Calculated properties

We ran HSE on niobium replacing titanium (NbTi) in Cr2O4Ti (C2/c) (1 of 4 replaced) and found that its computed max. energy gap near EF is 1.536 eV, its computed highest occupied to lowest unoccupied eigenvalue gap is 1.388 eV, its cell spin magnetic moment is 1 μB and its largest single-site spin moment (m_max) is 3.174 μB.
In experiments on undoped CaO (Fm-3m), the band gap is 7.0 eV. We ran HISS on Te substituting for Ca in rock-salt CaO (Fm-3m) (1 in 16) (remark: doubtful: the run may have ended in a false, metastable or unconverged electronic or spin state) and found that its computed max. energy gap near EF is 2.108 eV, its computed highest occupied to lowest unoccupied eigenvalue gap is 2.108 eV, its cell spin magnetic moment is 2 μB and its largest single-site spin moment (m_max) is 0.565 μB.
We ran r²SCAN+D3(BJ) on zinc replacing mercury (ZnHg) in As3BrHg2 (C2/c) (1 of 12 replaced) and found that its computed max. energy gap near EF is 1.182 eV and its computed highest occupied to lowest unoccupied eigenvalue gap is 1.182 eV.
We ran r²SCAN on RbAuF6 (R-3) and found that its computed max. energy gap near EF is 2.680 eV and its computed highest occupied to lowest unoccupied eigenvalue gap is 2.680 eV.